Task: estimate the ωB97X-D3(BJ) result for the reactant complex of the gas-phase reaction Mo(cyclo[CH2CHCHCHCHCHCH])(CO)2 + Si(OH)3(Si(OH)3) → Mo(cyclo[CH2CHCHCHCHCHCH])(Si(OH)3)2(CO)2 (singlet; second reactant: a molecular model of an oxygen vacancy, which is an Si-Si bond; surface modeled: silica).
Answer: length of the Si-Si bond cleaved in the reaction 2.33 Å, Mayer bond order of the silicon–silicon bond that breaks during the reaction 0.87, Mo–Si distance for the shorter bond formed in the reaction 3.38 Å, Mayer BO of the shorter Mo-Si bond created by the reaction 0.04, internuclear distance R(Mo–Si) for the longer bond formed on going from reactants to products 4.12 Å and Mo–Si bond order (Mayer) for the longer of the bonds formed in the reaction 0.00

Q: What does B3LYP-D4/C-PCM give for the second TS for breaking the Si-Si bond of Si(SiH3)(OH)2-SiH3 (model cluster for silicon) by water in water (1 further explicit water, in pure water, associative path; at this point: Si-Si breaks and H transfer)?
A: The Si-Si bond distance (bond to the leaving group) is 3.178 Å and the imag. freq. (abs. value) is 126 cm⁻¹.

Task: estimate the ωB97X-D3(BJ) result for the gas-phase silylation RuCl4 + Si2Cl6 → Ru(SiCl3)Cl3 + SiCl4.
Answer: silicon-silicon internuclear separation in the reacting bond of the second reactant 2.31 Å, Mayer bond order of the reactive silicon–silicon bond in reactant 2 0.90 and partial atomic charge (Hirshfeld) on the reacting silicon of the second reactant 0.24 e

Task: estimate the B3LYP-D4/C-PCM result for the first intermediate in the aqueous cleavage of the Si-Si bond of Si(OH)3-Si(SiH3)3 (a cluster model of silicon) by water (3 further explicit waters, in pure water, associative path; at this point: adduct).
Answer: Si-Si bond distance (bond to the leaving group) 2.355 Å

Q: What does B3LYP-D4/C-PCM give for the first transition state in the aqueous cleavage of the Si-Si bond of Si(OH)3-SiH2PH2 (a cluster model of phosphorus-doped silicon) by OH⁻ (3 further explicit waters, etchant at 1 mol/L, associative path; at this point: Si-O forms and H transfer)?
A: The Si-Si bond distance (bond to the leaving group) is 2.335 Å, the imag. freq. (abs. value) is 105 cm⁻¹, the internuclear distance of the nascent Si–O bond is 2.500 Å and the attack angle relative to the bond to the leaving group is 78 degrees.

Task: estimate the B3LYP-D4/C-PCM result for the intermediate in the aqueous oxidation of the Si-Si bond of Si(SiH3)3-SiH3 (a cluster model of silicon) by H2O2 with NH3 (3 further explicit waters, etchant at 1 mol/L, its parts already together, multistep oxidation; at this point: with the bond whole).
Answer: Si-Si bond distance (bond to the leaving group) 2.358 Å

Q: What does B3LYP-D4/C-PCM give for the third transition state in the aqueous cleavage of the Si-Si bond of Si(NH2)3-SiH3 (a cluster model of silicon-rich nitride) by HF2⁻ (3 further explicit waters, etchant at 1 mol/L, associative path; at this point: Si-Si breaks)?
A: The Si-Si bond distance (bond to the leaving group) is 3.192 Å and the imag. freq. (abs. value) is 133 cm⁻¹.

Q: What does B3LYP-D4/C-PCM give for the intermediate in the aqueous oxidation of the Si-Si bond of SiF-Si at a corner of a ten-atom cage cut from silicon and capped with H, as on a (111) face (a cluster model of silicon) by H2O2 with HCl (3 further explicit waters, etchant at 1 mol/L, its parts already together, multistep oxidation; at this point: adduct)?
A: The Si-Si bond distance (bond to the leaving group) is 2.374 Å, the Si-O bond length (entering group) is 1.926 Å and the angle of the new bond relative to the bond to the leaving group is 84 degrees.

Q: What does B3LYP-D4/C-PCM give for the third transition state in the aqueous cleavage of the Si-Si bond of Si(OH)3-SiH2SiH3 (a cluster model of silicon) by F⁻ (3 further explicit waters, etchant at 1 mol/L, associative path; at this point: H transfer)?
A: The Si-Si bond distance (bond to the leaving group) is 4.089 Å and the imag. freq. (abs. value) is 957 cm⁻¹.

Task: estimate the B3LYP-D4/C-PCM result for the first transition state in the aqueous cleavage of the Si-Si bond of Si(NH2)3-SiH3 (a cluster model of silicon-rich nitride) by OH⁻ (3 further explicit waters, etchant at 1 mol/L, associative path; at this point: Si-O forms).
Answer: Si-Si bond distance (bond to the leaving group) 2.337 Å, imag. freq. (abs. value) 99 cm⁻¹, internuclear distance of the nascent Si–O bond 2.496 Å and attack angle relative to the bond to the leaving group 75 degrees

Q: What does B3LYP-D4/C-PCM give for the intermediate in the aqueous cleavage of the Si-Si bond of SiH(SiH3)2-SiH3 (a cluster model of silicon) by HF2⁻ (4 further explicit waters, etchant at 1 mol/L, associative path; at this point: adduct)?
A: The Si-Si bond distance (bond to the leaving group) is 2.342 Å, the Si-F bond length (entering group) is 1.940 Å and the angle of the new bond relative to the bond to the leaving group is 91 degrees.

Task: estimate the B3LYP-D4/C-PCM result for the second transition state in the aqueous cleavage of the Si-Si bond of SiH2-Si on an edge of a ten-atom cage cut from silicon and capped with H, as on a (100) face (a cluster model of silicon) by F⁻ with NH4⁺ (3 further explicit waters, etchant at 1 mol/L, its parts already together, associative path; at this point: Si-Si breaks).
Answer: Si-Si bond distance (bond to the leaving group) 4.473 Å and imag. freq. (abs. value) 70 cm⁻¹

Task: estimate the B3LYP-D4/C-PCM result for the second intermediate in the OH⁻-mediated aqueous cleavage of the Si-Si bond of the silicon model cluster SiH(SiH3)2-SiH3 (no further explicit waters, etchant at 1 mol/L, associative path; at this point: with the bond broken and a new group on the center).
Answer: Si-Si bond distance (bond to the leaving group) 3.996 Å, Si-O bond length (entering group) 1.663 Å and angle of the new bond relative to the bond to the leaving group 52 degrees

Task: estimate the B3LYP-D4/C-PCM result for the first transition state in the aqueous cleavage of the Si-Si bond of Si(SiH3)2(OH)-SiH3 (a cluster model of silicon) by water (helped by NH3) (3 further explicit waters, etchant at 1 mol/L, direct path with no adduct; at this point: Si-O forms, Si-Si breaks and H transfer).
Answer: Si-Si bond distance (bond to the leaving group) 2.505 Å, imag. freq. (abs. value) 468 cm⁻¹, internuclear distance of the nascent Si–O bond 1.926 Å and attack angle relative to the bond to the leaving group 177 degrees

Task: estimate the B3LYP-D4/C-PCM result for the first intermediate in the aqueous cleavage of the Si-Si bond of Si(OH)3-SiH2SiH3 (a cluster model of silicon) by water (3 further explicit waters, in pure water, associative path; at this point: adduct).
Answer: Si-Si bond distance (bond to the leaving group) 2.347 Å

Task: estimate the B3LYP-D4/C-PCM result for the first transition state in the aqueous oxidation of the Si-Si bond of SiH(SiH3)(OH)-SiH3 (a cluster model of silicon) by H2O2 with HCl (3 further explicit waters, etchant at 1 mol/L, its parts already together, multistep oxidation; at this point: Si-O forms and 2 H transfers).
Answer: Si-Si bond distance (bond to the leaving group) 2.344 Å, imag. freq. (abs. value) 460 cm⁻¹, internuclear distance of the nascent Si–O bond 1.911 Å and attack angle relative to the bond to the leaving group 95 degrees

Q: What does B3LYP-D4/C-PCM give for the intermediate in the aqueous oxidation of the Si-Si bond of SiH(SiH3)(OH)-SiH3 (a cluster model of silicon) by peracetic acid with HF (3 further explicit waters, etchant at 1 mol/L, its parts already together, multistep oxidation; at this point: adduct)?
A: The Si-Si bond distance (bond to the leaving group) is 2.347 Å.

Task: estimate the B3LYP-D4/C-PCM result for the first intermediate in the aqueous oxidation of the Si-Si bond of SiF3-SiH2OH (a cluster model of silicon) by H2O2 (3 further explicit waters, etchant at 1 mol/L, multistep oxidation; at this point: adduct).
Answer: Si-Si bond distance (bond to the leaving group) 2.348 Å, Si-O bond length (entering group) 2.058 Å and angle of the new bond relative to the bond to the leaving group 93 degrees

Task: estimate the B3LYP-D4/C-PCM result for the first transition state in the aqueous cleavage of the Si-Si bond of SiF2-Si on an edge of a ten-atom cage cut from silicon and capped with H, as on a (100) face (a cluster model of silicon) by water (helped by H3PO4) (3 further explicit waters, etchant at 1 mol/L, associative path; at this point: Si-O forms and 2 H transfers).
Answer: Si-Si bond distance (bond to the leaving group) 2.352 Å, imag. freq. (abs. value) 577 cm⁻¹, internuclear distance of the nascent Si–O bond 1.929 Å and attack angle relative to the bond to the leaving group 96 degrees

Q: What does B3LYP-D4/C-PCM give for the first activated complex in the wet oxidation of the Si-Si bond of silicon cluster SiH(SiH3)2-SiH3 by H2O2 in aqueous solution (6 further explicit waters, etchant at 1 mol/L, multistep oxidation; at this point: Si-O forms and 2 H transfers)?
A: The Si-Si bond distance (bond to the leaving group) is 2.352 Å and the imag. freq. (abs. value) is 554 cm⁻¹.

Q: What does B3LYP-D4/C-PCM give for the intermediate in the aqueous oxidation of the Si-Si bond of SiF3-SiH2BH3⁻ (a cluster model of boron-doped silicon) by HO2⁻ (3 further explicit waters, etchant at 1 mol/L, multistep oxidation; at this point: adduct) (remark: continuum solvation is poor at so high a charge)?
A: The Si-Si bond distance (bond to the leaving group) is 2.358 Å, the Si-O bond length (entering group) is 1.794 Å and the angle of the new bond relative to the bond to the leaving group is 88 degrees.